DFT results

zinc-blende ZnSe (F-43m), Ba on Zn's site
functional: DD-RSH-CAM
Ba–Se nearest-neighbour bond length for charge +2: 3.07 Å
Ba off-site displacement, q = +2: 1.17 Å
Ba–Se nearest-neighbour bond length for charge +1: 2.93 Å
Ba off-site displacement, q = +1: 1.06 Å
Ba–Se nearest-neighbour bond length for charge 0: 2.90 Å
Ba off-site displacement, q = 0: 1.04 Å